First-principles data

TlAl(CO3)2 (space group R-3) was studied in AFQMC on cohesion (against r²SCAN), where its AFQMC correction to the cohesive energy equals -0.04 eV/atom. Within AFQMC on cohesion (against r²SCAN), cubic antiperovskite Ca3SbN is found to have an AFQMC correction to the cohesive energy of -0.20 eV/atom. Mg2GeO4 (space group P-3m1) was studied in AFQMC on cohesion (against r²SCAN), where its AFQMC correction to the cohesive energy equals 0.00 eV/atom. Ba2AgScO4 (space group P4/mmm) was studied in AFQMC on cohesion (against r²SCAN), where its AFQMC correction to the cohesive energy equals -0.14 eV/atom. Within AFQMC on cohesion (against r²SCAN), ordered Ga0.5Al0.5As0.5P0.5 (space group R3m) is found to have an AFQMC correction to the cohesive energy of 0.08 eV/atom. ordered Sn0.5Ge0.5S2 (space group I-4) was studied in AFQMC on cohesion (against r²SCAN), where its AFQMC correction to the cohesive energy equals 0.10 eV/atom. SrAgSF (space group P4/nmm) was studied in AFQMC on cohesion (against r²SCAN), where its AFQMC correction to the cohesive energy equals -0.06 eV/atom. Within AFQMC on cohesion (against r²SCAN), Ca8As5Br (space group I-4) is found to have an AFQMC correction to the cohesive energy of -0.17 eV/atom. Within AFQMC on cohesion (against r²SCAN), Cs2KAsBr6 (space group Fm-3m) is found to have an AFQMC correction to the cohesive energy of 0.08 eV/atom. Within AFQMC on cohesion (against r²SCAN), ZnCl2 (space group I-42d) is found to have an AFQMC correction to the cohesive energy of 0.04 eV/atom. β-Zn2P2O7 was studied in AFQMC on cohesion (against r²SCAN), where its AFQMC correction to the cohesive energy equals -0.02 eV/atom. Within AFQMC on cohesion (against r²SCAN), CaP2 (space group Pna21) is found to have an AFQMC correction to the cohesive energy of -0.08 eV/atom. Within AFQMC on cohesion (against r²SCAN), LiSiON (space group Pca21) is found to have an AFQMC correction to the cohesive energy of 0.06 eV/atom. Within AFQMC on cohesion (against r²SCAN+rVV10), Li2HgCl4 (lithium mercury chloride) (space group I-42m) is found to have an AFQMC correction to the cohesive energy of -0.01 eV/atom. Within AFQMC on cohesion (against r²SCAN), LiBeAs (space group P4/nmm) is found to have an AFQMC correction to the cohesive energy of -0.04 eV/atom. Within AFQMC on cohesion (against r²SCAN), Cs2MgF4 (space group I4/mmm) is found to have an AFQMC correction to the cohesive energy of 0.00 eV/atom. chalcopyrite ZnSiP2 (space group I-42d) was studied in AFQMC on cohesion (against r²SCAN+rVV10), where its AFQMC correction to the cohesive energy equals -0.11 eV/atom. Within AFQMC on cohesion (against r²SCAN), Ca3Al2O6 (calcium aluminum oxide) (space group C2/m) is found to have an AFQMC correction to the cohesive energy of -0.11 eV/atom. Within AFQMC on cohesion (against r²SCAN), ZnInPS (space group R3m) is found to have an AFQMC correction to the cohesive energy of 0.08 eV/atom. Within AFQMC on cohesion (against r²SCAN), Al5As3S3 (space group Pmm2) is found to have an AFQMC correction to the cohesive energy of 0.07 eV/atom. KZnSb (potassium zinc antimonide) (space group P6_3/mmc) was studied in AFQMC on cohesion (against r²SCAN), where its AFQMC correction to the cohesive energy equals 0.01 eV/atom. Li2BaSe2 (lithium barium selenide) (space group P-3m1) was studied in AFQMC on cohesion (against r²SCAN), where its AFQMC correction to the cohesive energy equals 0.04 eV/atom. alpha-quartz BeF2 (space group P3_121) was studied in AFQMC on cohesion (against r²SCAN), where its AFQMC correction to the cohesive energy equals -0.10 eV/atom. Within AFQMC on cohesion (against r²SCAN), CaYAlO4 (space group I4mm) is found to have an AFQMC correction to the cohesive energy of -0.04 eV/atom. defect chalcopyrite ZnAl2Te4 was studied in AFQMC on cohesion (against r²SCAN+rVV10), where its AFQMC correction to the cohesive energy equals -0.12 eV/atom. Within AFQMC on cohesion (against r²SCAN), ordered BeSiAs0.5P1.5 (space group C2) is found to have an AFQMC correction to the cohesive energy of 0.04 eV/atom. Within AFQMC on cohesion (against r²SCAN), SrAlSi5O2N7 (space group P1) is found to have an AFQMC correction to the cohesive energy of 0.03 eV/atom. Within AFQMC on cohesion (against r²SCAN), triclinic CaGe2O5 is found to have an AFQMC correction to the cohesive energy of -0.01 eV/atom. SiF4 (space group F-43m) was studied in AFQMC on cohesion (against r²SCAN), where its AFQMC correction to the cohesive energy equals 0.02 eV/atom. Within AFQMC on cohesion (against r²SCAN), BaSnO3 (space group R-3) is found to have an AFQMC correction to the cohesive energy of 0.00 eV/atom. Within AFQMC on cohesion (against r²SCAN+rVV10), Sn2O3 (tin oxide) (space group R-3) is found to have an AFQMC correction to the cohesive energy of -0.10 eV/atom. HgBeTe2 (mercury beryllium telluride) (space group I-42d) was studied in AFQMC on cohesion (against r²SCAN+rVV10), where its AFQMC correction to the cohesive energy equals -0.17 eV/atom.